Simulation summary

1. CH₃CHCH on the Si-terminated IrSi(011) surface (axes b < a < c): rev-vdW-DF2 (remark: this method missed its lab check) formation energy w.r.t. CH₄(g) + H₂(g) 2.22 eV
2. gas-phase dissociative ionization e⁻ + HfCp2H2 → HfCp2H⁺ + H + 2 e⁻: ωB97M-V//ωB97X-D3(BJ) (remark: not checked against measurements) minimum energy thermochemically required for the reaction at 0 K 8.81 eV
3. gaseous VOF2, name: difluorooxovanadium: ωB97M-V//ωB97X-D3(BJ) V(3d) character of the hole left by vertical ionisation 74 %, V(4s) character of the hole left by vertical ionisation 11 %, F(2p) character of the hole left by vertical ionisation 7 %, O(2p) character of the hole left by vertical ionisation 4 %, RMS radius of the vertically ionized orbital 1.1 Å
4. bare Ir(111) surface, Cl atom (in Cl2Si; bonded to Si, and to Ir of the surface) of reacted SiHCl3 (split into Cl2Si (on Ir), H (on Ir) and Cl (on Ir)), surface coverage 0.98 nm⁻²: PBEsol ΔSCF on r2SCAN+rVV10 geometries (remark: not checked against measurements; other products may be lower) Cl 2p3/2 XPS chemical shift referenced to Cl bonded to Si in the free SiHCl₃ molecule after addition of the adsorbate-free surface's work function -2.06 eV
5. amorphous SiO₂ surface model (OH coverage = 4.1 nm⁻²), band of the bend of OH bonded to Si (the highest in wavenumber of 3 such; one mode per cell) at the reacting site before the step O-H* + SiMe3Cl → O-SiMe3* + HCl, 1.5 nm² surface cell: rev-vdW-DF2 (remark: not checked against measurements; one small patch, and a learned potential made the glass) IR intensity per cell with the field normal to the surface 12 km/mol
6. an isolated pair of neutral Ga and Zr atoms, lowest electronic state found, head-on collision, by centre-of-mass energy: scalar-relativistic ωB97M-V (remark: not checked against measurements) closest-approach distance at 1 eV 2.015 Å, closest-approach distance at 3 eV 1.863 Å, closest-approach distance at 10 eV 1.625 Å, closest-approach distance at 30 eV 1.368 Å, closest-approach distance at 100 eV 1.080 Å, closest-approach distance at 300 eV 0.831 Å
7. Sc-doped polar orthorhombic (Pca2_1) ZrO₂ with Sc on 6.25% of cation sites, compensating vacancies on 1.56% and uncompensated vacancies on 1.56% of the O sites, σ = 0, Zr₃₀Sc₂O₆₂ SQS (one configuration), homogeneous P reversal through P4_2/nmc: r2SCAN+rVV10 cell volume per cation at the saddle point 33.83 Å^3, computed E_gap (at the transition state) 1.54 eV
8. Nb₅B₆ [#65], at the r2SCAN equilibrium geometry, lattice constants ordered a < c < b: r2SCAN+SOC v_F (Fermi-surface average) 6.46 ×10⁵ m/s
9. the aqueous cleavage of the Si-O bond of Si(OSiH3)F2-OSiH3 (a cluster model of SiO2) by HF, 4 further explicit waters, etchant at 1 mol/L, associative path: B3LYP-D4/C-PCM (remark: this method missed its lab check) G(top) − G(bottom) at 25 °C for the two points that set the ωB97M-V barrier 57.2 kJ mol⁻¹
10. the gas-phase reaction Al(CH3CH(CH2)CH3)2(CH3O) → Al(CH3CH(CH2)CH3)(CH3O)(CH3) + CH3CHCH2: RPBE//PBE0-D3(BJ) (remark: the same calculation in ωB97M-V missed its lab check on main-group barriers) single-step activation enthalpy at 298 K 139.3 kJ mol⁻¹
11. amorphous HfO2 with 6.7 F per nm², ligand transfer F* + SiBr4 → Br* + SiFBr3, which hands Br to a top Hf atom (originally bonded to 5 F and 1 O), 1.19 nm² cell: r2SCAN+rVV10 (remark: one patch of a glass that a learned potential made; the surface is metastable, as it has a lower form) interatomic Br-Hf distance in the activated complex (bond made by the reaction) 2.73 Å, interatomic Si-F distance in the activated complex (bond made by the reaction) 1.74 Å, silicon-bromine distance in the transition-state geometry, for the bond that breaks 2.57 Å, fluorine-hafnium distance in the transition-state geometry, for the bond that breaks 2.18 Å, lower bound on the imaginary frequency of the transition state 30 1/cm
12. dissociation of adsorbed CH₂CHCC into adsorbed CHCHCC and H on Mo(110): optB88-vdW//rev-vdW-DF2 (remark: the same calculation in rev-vdW-DF2 missed its lab check) transition-state energy relative to the adsorbed reactant 0.57 eV
13. SiO* on Ru(0001): rev-vdW-DF2 shortest adsorbate-to-substrate O–Ru bond distance 2.12 Å, shortest adsorbate-to-substrate Si–Ru bond distance 2.38 Å, d(O–Si) in the adsorbate 1.63 Å
14. β-Si3N4(0001) with 6.0 NH2 and 6.0 NH per nm², band of the symmetric N-H stretch of NH2 bonded to Si (one mode per cell) at the reacting site before the step N-MoF5* + NH3 → N-MoF4(NH2)* + HF (earlier: MoF6 binds at N-H and loses F as HF; one surface proton had also moved), 1.5 nm² cell: DFT (PBEsol) (remark: not checked against measurements) IR intensity per cell with the field normal to the surface 3.3 km/mol
15. O vacancy in amorphous In–Ga–Zn–O with a cation ratio In:Ga:Zn of 1:4:1, realization no. 8 of the 174-atom cell: HISS + transition-state theory with r2SCAN prefactors (remark: a learned potential made the glass; not checked against measurements) E_a of defect diffusion in charge state +2, 100–400 °C 1.65 eV, log10 of the diffusion prefactor in cm²/s (charge +2, 100 to 400 °C) -0.8
16. NH₃ on clean monoclinic ZrO₂(1̄11), 0.75 intact molecules per nm²: RPA@PBEsol//r2SCAN+rVV10 (remark: not checked against measurements) energy of adsorption, negative when adsorption is favorable -1.23 eV
17. N₂/Ge(100)-(2×1)-H (one H bonded to each dimer atom), 0.78 intact molecules per nm²: r2SCAN+rVV10 surface deformation energy 0.00 eV, E_def(adsorbate) 0.00 eV, interaction energy of the deformed adsorbate and surface -0.12 eV, nonlocal dispersion component of E_ads -0.10 eV, change in zero-point energy upon adsorption 0.02 eV, highest harmonic vibrational frequency of the adsorbate 2420 1/cm
18. one Ar atom on free-standing pristine monolayer InSe: rev-vdW-DF2 on r2SCAN+rVV10 geometries (remark: r2SCAN+rVV10 missed its lab check on the few such cases measured) E(physisorbed system) − E(clean surface) − E(free adsorbate) -0.077 eV, relative energy ΔE at the minimum within the pore (free-gas reference) 2.23 eV
19. Cl-terminated Si(001)-(2×1), neutral N atom on Si's site, 2.36 nm² supercell: rev-vdW-DF2//r2SCAN+rVV10 (remark: r2SCAN+rVV10 missed its lab check; includes a rearrangement of the surface) layer-9-to-layer-3 segregation energy, inter-row position, negative values favour segregation 0.19 eV, E_seg, 9th → 3rd layer, under a dimer row (negative if favorable) -0.56 eV, energy change on moving the atom from the ninth to the fourth layer, between dimer rows 0.15 eV, segregation energy to the 4th atomic layer from the 9th, under a dimer row (negative = energetically favored) -0.28 eV, energy of the atom in the sixth layer relative to the ninth layer 0.00 eV
20. amorphous WO3 with 4.1 OH per nm² (a model of tungsten's native oxide), reaction O-H* + MoO2Cl2 → O-MoO2Cl* + HCl at a full inhibitor layer of ethanol (bound by EtOH + OH* → C2H5O* + H2O; 3.4 per nm²), less one molecule per cell,, 1.46 nm² cell, gas at 10 Pa: transition-state theory on r2SCAN+rVV10 (remark: not checked against measurements; from a constrained structure, not a true saddle; one patch of a glass that a learned potential made; with estimated vibrations) log10 of the site-normalised net rate (s⁻¹) at 250 °C, parallel reactions not considered 0.6, log10 of the site-normalised net rate (s⁻¹) at 400 °C, parallel reactions not considered 0.3, log10 of the site-normalised net rate (s⁻¹) at 550 °C, parallel reactions not considered 0.1
21. Si dangling bond back-bonded to three C atoms near the SiO₂/4H-SiC(112̄0) interface, depth 0.8 Å in 4H-SiC, interface 2: r2SCAN meta-GGA (remark: one site in one model; the same calculation in HSE06 failed its lab check) Fermi level above the 4H-SiC VBM at which charge states +1 and 0 have equal formation energy 1.24 eV, Fermi level above the 4H-SiC VBM at which charge states 0 and -1 have equal formation energy 2.57 eV
22. diamond cubic Si [#227], Niᵢ–B_Si complex, charge state -1, C_3v symmetry: RPBE at r2SCAN's lattice (remark: further local modes may be missing) d(B–Ni) at the defect (64-atom host supercell, 1 k-point) 2.046 Å
23. InGaZnO₄ in a low-density amorphous state at 4.75 g/cm³, In atom (with a share of the trapped electrons; neighbours O at 2.16, 2.34 and 2.46 Å; nearest metal Zn at 2.99 Å; 2.49 Å from the defect) at interstitial H (charge -1; as a hydroxyl; nearest metals Ga at 2.4 Å, In at 2.5 Å, In at 2.6 Å, In at 2.8 Å and Ga at 3.0 Å): r2SCAN meta-GGA (remark: such values missed their lab check, which had only other elements; a learned potential made the glass; it may ionize in a larger cell; metals trap two of the electrons, and in HSE06 such forms are almost never as stable as charge +1) ¹¹⁵In nuclear quadrupole coupling constant (C_Q) -329 MHz, EFG asymmetry parameter η 0.35
24. elementary step W(OH)* + * → WO* + H* on tetragonal WSi₂(112) with Si termination: r2SCAN+rVV10//rev-vdW-DF2 (remark: the same calculation in rev-vdW-DF2 missed its lab check; the barrier may be too low, as DFT didn't follow the whole path) transition-state energy relative to the adsorbed reactant 1.34 eV